Calculated properties

compound; space group; theory; remark; enthalpy of formation [eV per atom]
Cd2Zn3S3Te2; Cm; mBEEF; doubtful: it includes the strain energy of another functional's geometry; -0.66
Mg2ZrPd; P4/mmm, No. 123; SevenNet-0 (machine-learned potential); doubtful: it relaxed to a cell whose proportions differ from the given one's by over 8%; -0.27
PtAu2Al; I-4m2, No. 119; MACE-MPA-0 (machine-learned potential); -; -0.35
Ru4NiPdAl4; Amm2; AM05; -; -0.40